First-principles data

formula  space group  case  functional  ⁵⁷Fe Δδ_IS (max − min over sites) [mm/s]  line separation of the ⁵⁷Fe quadrupole doublet [mm/s]
L12 FeNi3  Pm-3m  element: Fe  r²SCAN  0.00  0.00